hafnium oxide (Pca2<sub>1</sub>), Sc<sub>Hf</sub>–Ta<sub>Hf</sub> center, charge -1, spin 1/2, about C1 symmetry, nucleus: Hf with 7 O at 2.04 to 2.25 Å, 3.51 Å from the atom with the most spin by HSE06 (remark: the electron may be partly the host's own) => spin-up minus spin-down electron count in the atom's Voronoi cell 0.004 electrons, d contribution to the site's PAW-sphere spin magnetisation 0.003 electrons
4H-silicon carbide, Si<sub>C</sub>–Ti<sub>Si</sub> center, 4H polytype, charge +1, spin 1/2, on the quasi-cubic site of C and the quasi-cubic site of Si, about C3v symmetry, nucleus: Si with 3 Si at 2.19 to 2.20 Å and 1 Ti at 2.49 Å, part of the defect and with the most spin by HSE06 => spin-up minus spin-down electron count in the atom's Voronoi cell 0.361 electrons, s-orbital spin population in the atom's PAW sphere 0.017 electrons, l = 1 component of the spin population in the atom's PAW sphere 0.159 electrons, d contribution to the site's PAW-sphere spin magnetisation 0.002 electrons
silicon, Au<sub>Si</sub>–Se<sub>Si</sub> center, charge +2, spin 1/2, about Cs symmetry, nucleus: Se with 3 Si at 2.43 Å and 1 Au at 2.71 Å, part of the defect, 4.18 Å from the atom with the most spin by DD-PBE0 on HSE06 geometries => spin-up minus spin-down electron count in the atom's Voronoi cell 0.009 electrons